{"formula": "Hf20TlC16Sb8", "sg": "P-3m1", "xc": "r2SCAN+rVV10", "net moment [μB/atom]": 0.0}
{"formula": "rhombohedral TlInS₂ (thallium indium sulfide)", "sg": "R3̄m", "xc": "DFT-HSE06", "complexity factor of the holes in HSE06": 3.9, "hole mass in HSE06, in the lightest direction [mₑ]": 0.14, "hole mass in HSE06, in the heaviest direction [mₑ]": 1.84, "least vertical distance from the holes' band to the next, near its edge, in HSE06 [eV]": 1.04, "assured complexity factor of the holes in HSE06": 3.9, "assured density-of-states mass of the holes in HSE06 [mₑ]": 0.88}
{"formula": "Cs2PbHf2O6", "sg": "P21/c", "xc": "DFT-r2SCAN", "remark": "with most of the surface rearranged", "share of the equilibrium shape on its main form of face [%]": 30}
{"formula": "hexagonal In₉Se₈ (indium selenide)", "sg": "P6̄m2", "xc": "r2SCAN+rVV10", "volume [Å³/atom]": 32}
{"formula": "tetragonal CdF₂·2H₂O", "sg": "I4̄m2", "xc": "r2SCAN+rVV10", "energy of formation [eV/atom]": -1.5}
{"formula": "NaNi2CoO6", "sg": "I41/amd", "case": "(110) surface, no spin", "xc": "r2SCAN+U+rVV10", "surface energy [J/m2]": 1.4}
{"formula": "orthorhombic Li₃CuO₂ (lithium copper oxide)", "sg": "Ibam", "xc": "the study of doping limits (r2SCAN, against HSE06's band edges)", "p-type doping limit above the valence-band top [eV]": -1.81, "n-type doping limit below the conduction-band bottom [eV]": 2.39}
{"formula": "monoclinic Ni₁₈Rh₂O₂₁ (nickel rhodium oxide)", "sg": "C2/m", "xc": "r2SCAN+U", "shear modulus [GPa]": 101, "Young's modulus [GPa]": 261}